Computed values

amorphous indium gallium zinc oxide with an atomic ratio of In:Ga:Zn = 1:3:2, O atom (bonded to 1 In, 1 Ga and 2 Zn; 2.59 Å from the defect) at an O vacancy holding one H (charge +1; as H on metal; the missing O was bonded to 1 Ga and 3 Zn; nearest metals Ga at 1.7 Å, Zn at 2.1 Å, Zn at 2.1 Å, Zn at 2.3 Å and Ga at 3.0 Å); HSE06 on r2SCAN geometries (remark: such values missed their lab check; a learned potential made the glass); ¹⁷O QCC (C_Q) -3.60 MHz
vacancy-compensated Mg-doped zinc-blende Al0.67Sc0.33N (12.5% of cation sites substituted, 4.17% of N sites vacant), cell and ions relaxed to zero stress, single Al26Sc16Mg6N46 SQS cell; r2SCAN meta-GGA (remark: not checked against measurements); energy relative to the wurtzite phase 126.6 meV per formula unit